DFT results

BEEF-vdW gives a neutral Ga monovacancy (V_{Ga}) (5-fold site) in Ga3ZnCa in #119 (25 atoms per supercell) a DOS within ~0.4 eV of E_F of 0.321 states/eV per atom. LDA predicts that a neutral Br vacancy in PdSe6Br2 in P-1 (27-atom cell) has a computed E_LUMO − E_HOMO of 0.075 eV. r²SCAN+D3(BJ) predicts that Ga5InSe5S in #8 has a mean interatomic distance between gallium and its 4 nearest neighbouring atoms of 2.456 Å. PET-MAD-S 1.6 (machine-learned potential) predicts that a neutral Pb monovacancy (V_{Pb}) (site 1 of 3) in Pb3MgS3Se in #1 (32-atom host supercell, chemical potentials taken from the elemental phases) has an E_f of 1.86 eV.